When ordered Ta0.5Nb0.5C (No. 123) is calculated with DFT (PBEsol) (remark: without LO-TO splitting), the highest zone-center phonon is 623 cm⁻¹.
When a free-standing 2D crystal of C (carbon) (biaxial strain ε∥ = +0.5%) is calculated with LCBOP (force field), the energy relative to the unstrained cell is 1.620 meV/atom and the mean in-plane stress, positive in tension is 1.953 N/m.